DFT results

| crystal | functional | remark | activation energy from the adsorbed reactant [eV] |
|---|---|---|---|
| surface reaction CCHCH2CHCCH2CH2CHO_ads → CCHCH2CCCH2CH2CHO_ads + H_ads on single-crystal Ru(0001) | RPBE//rev-vdW-DF2 | - | 0.04 |
| the reaction MoOI* → MoO* + I* on Mo(321) | r²SCAN+rVV10//rev-vdW-DF2 | the same calculation in rev-vdW-DF2 missed its lab check; an earlier saddle may be higher | 0.14 |